First-principles data

* La₃WO₆(BO₃) (P6₃): GW (G0W0@r2SCAN) calculated E_g 5.26 eV
* Ba4CaIr3O12 (C2/m): r2SCAN meta-GGA calculated E_g 0.00 eV
* C₄H₁₆In₂N₂Sb₂Se₇ (C2/c): HSE06 hybrid DFT calculated E_g 3.00 eV
* BaCdP4O12 (P21/c): HSE06 hybrid DFT calculated E_g 6.61 eV
* Ag₅Te₄ (I4/m): r2SCAN meta-GGA calculated E_g 0.00 eV
* Na4LiVCl8 (Cmmm): HSE06 hybrid DFT calculated E_g 3.06 eV
* C16H32Cl2Ga2N2O2 (P-1): r2SCAN+rVV10 calculated E_g 3.09 eV
* Ba₃Ru₂O₇ (I4/mmm): HSE06 hybrid DFT calculated E_g 0.00 eV